Simulation summary

PBE+U run on Co4Pb2O9F2 in C2/m finished: lattice constant a = 14.35 Å, lattice constant b = 3.870 Å, lattice constant c = 10.12 Å, β of the conventional cell = 134.8 °
DFT-HSE06 run on SiGe in P-6m2, at 2 GPa finished: calculated smallest direct gap = 0.902 eV
PET-OMat-S (machine-learned potential) run on Ta2Nb5C7 in C2/m, C2/m order with 38% unlike pairs finished: energy of formation = -0.56 eV/atom
DFT-PBE run on K2BiSbO6 in R3 finished: volume = 17.0 Å³/atom
DFT-PBE run on MoO3, 2D sheet, -0.75% biaxial strain in its plane finished: ionization energy = 8.45 eV
DFT-PBE run on TaC in P6_3mc finished: density = 11.36 g/cm³, mean distance to the nearest neighbour = 2.086 Å, lattice constant a = 3.429 Å, lattice constant c = 22.16 Å, mean distance from the Ta site to its 4 nearest neighbours = 2.092 Å; vs measured: TaC (face-centred cubic, Fm-3m): density = 14.3 g/cm³
DFT-PBE run on SmNi2Sb2 in P4/nmm finished: lattice constant a = 4.448 Å, lattice constant c = 10.00 Å
PBE+D3(BJ) run on WMo3S8 in Cmcm finished: volume = 17.3 Å³/atom